Task: estimate the PBEsol result for tetragonal Al$_2$MnNbPt$_4$ in P4/mmm (remark: not the ground state; doubtful: the average over energy may be far from the value at the Fermi level itself, and can even change the other way).
Answer: density of states N(E) averaged over approximately E$_F$ ± 0.4 eV 0.761 states/eV per atom

Q: What does TASK give for Ba2TiSnO6 in P4/mmm?
A: The theoretical min. direct gap is 3.738 eV.